Calculated properties

According to time-dependent r²SCAN, olivine-type BeAl2O4 has a main EELS peak energy (TDDFT) of 26.3 eV.

In the lab, TlIO3 (phase not stated) shows a refractive index of 1.81 (at 1064 nm, along c, 298 K). At the r²SCAN, of the electrons alone, at long wavelengths level, TlIO3 (R3m) shows an optical anisotropy Δn of 0.162 and an optical index n of 2.130.

According to r2SCAN, Li2TmTl5 (P4/mmm) has a volume of 23 Å³/atom.

At the optB86b-vdW level, SrCaN (C2/m) shows a net spin moment of 0.0 μ_B/atom.

At the r2SCAN level, MoAs2Te2 (P3m1) shows a high-frequency dielectric constant ε∞ (r2SCAN) of 12.23.

At the r²SCAN, of the electrons alone, at long wavelengths level, hexagonal LiZnSb (P63mc) shows an optical index n of 3.800 and an optical anisotropy Δn of 0.159.

According to r2SCAN, LiBeAs (P4/nmm) has a computed energy gap of 1.4 eV.

According to Boltzmann equation in PET-MAD (on a structure that the potential relaxed and DFT didn't), Bi2PtSe2S3 (P-3m1) (temperature: 300) has a phonon mean-free-path at a normalised accumulated thermal conductivity of 0.5 at 300 K (Peierls–Boltzmann equation, ML interatomic potential) of 53.7 nm.

Measurements on TeO2 (Pbca) find a density of 5.9 g/cm³ (tellurite). Measurements on TeO2 (P41212) find a cohesive energy of 3.57 eV per atom (heats of formation). According to r2SCAN, β-TeO2 (Pbca) has a ρ_calc of 5.55 g cm⁻³, a signed distance to the hull of all other phases (positive above) of -63 meV atom⁻¹ and a cohesive energy of 3.71 eV/atom.

According to HSE06, Na4CaSb2 (R-3m) has a computed Eg^dir of 1.40 eV.

At the r²SCAN with spin-orbit coupling level, As2Se3 (R-3m) (temperature: 600, doping: 20) shows a peak thermoelectric power factor (PF) for electrons at 600 K with a constant relaxation time of 10 fs of 49.5 μW/(cm K²), an inertial (conductivity) effective mass at 600 K with 10²⁰ holes/cm³ of 0.32 m_0, a p-type power factor maximised over carrier concentration at 600 K for a 10 fs scattering time of 51.8 μW/(cm K²) and a doping-optimized p-type power factor along the most favorable axis at 600 K for a 10 fs scattering time of 56.4 μW/(cm K²).

According to r2SCAN, CaMgIn6 (Fm-3m) has a volume of 25 Å³/atom.

At the r2SCAN level, NaAlSi3O8 (P-4) shows a high-frequency dielectric constant of 2.24, a lowest optical phonon frequency of 62 cm-1, a highest zone-centre vibrational frequency including the LO shift of 1173 cm-1 and an inverse effective dielectric constant (1/ε∞ − 1/ε_0) of 0.231.

According to HSE06, NaCuO (Cmme) has an enthalpy of formation of -1.0 eV/atom.

According to r2SCAN, Na2Li2AgCl5 (Immm) has a high-frequency dielectric constant ε∞ (r2SCAN) of 2.97.

According to r²SCAN+rVV10, Sr3Au2Zn2P4 (P-3m1) has a volume of 22 Å³/atom.

According to r2SCAN, LiTe2 (P-3m1) has a net spin moment of 0.0 μ_B/atom.

According to r2SCAN, ZrNiGa (P-62m) has a volume of 16 Å³/atom.

According to r²SCAN+rVV10, CsAgIBr (Cmcm) has a net spin moment of 0.0 μ_B/atom.

According to phonons alone in r²SCAN, at 300 K, ScNi2Si2 (I4/mmm) has a r2SCAN electron mean free path at 300 K of 6.6 nm.

According to G₀W₀@r²SCAN (with r²SCAN's spin-orbit coupling added), Li2CaGeO4 (I-42m) has a computed energy of the minimum direct gap above Eg in G₀W₀ with SO coupling of 0.05 eV.

At the r²SCAN+rVV10 level, BeIn2Te4 (I-42m) shows an enthalpy of formation of -0.4 eV/atom.

According to an independent-particle absorption spectrum (r²SCAN+rVV10, shifted to HSE06's gap), ZnAlSbS (R3m) has a birefringence (λ = 589 nm) of 0.083, a real refractive index (589 nm) of 3.00 and a computed blueshift of the optical absorption onset from the electronic band gap of 1.36 eV.

At the r2SCAN level, Cs3CuTiS4 (C2) (temperature: 300) shows a τ_4ph⁻¹/τ_tot⁻¹ for heat-carrying modes (r2SCAN-BTE, T = 300 K) of 20 % and a mean free path above which phonons carry half of the heat at 300 K (Boltzmann transport, r²SCAN) of 4.5 nm.